Simulation summary

compound & symmetry & functional & relative energy of the α-NaFeO$_{2}$-type phase [meV/atom] \\
\hline
ZnCuTe$_{2}$ & I$\bar{4}$2d, No. 122 & r2SCAN+rVV10 & 162 \\